Q: What does TASK give for a near-interface Ge vacancy in SiO2/Si0.75Ge0.25(110) (Si0.75Ge0.25 pseudomorphic to Si) (depth 4.6 Å in Si0.75Ge0.25 from interface 2, 4 Si nearest neighbours) (remark: one site in one model; shallow levels aren't counted; the defect moves or rebonds away from this site)?
A: The preferred charge state in the p-type limit (Fermi level at the Si0.75Ge0.25 VBM) is 1 e and the stable charge state for the Fermi level at the Si0.75Ge0.25 conduction band minimum is -2 e.